First-principles data

## 4H(a)-TaSe2
optB88-vdW results
density of states within about 0.4 eV of the Fermi level: 0.687 states/eV per atom